Calculated properties

ωB97M-V/SMD//B3LYP-D4 run on second transition state of Sn-O bond rupture in the wet etching of SnO₂ by aqueous HF₂⁻ (cluster model Sn(OH)₃-OSn(OH)₃), 4 further explicit waters, etchant at 1 mol/L, a path on which the metal first binds the new group; at this point: Sn-F forms and H transfer finished: Sn(central)–O(leaving) Wiberg index = 0.44, IAO charge on the central Sn atom = 2.00 e, q_IAO(leaving O) = -0.87 e, Sn-F WBO (bond being formed) = 0.07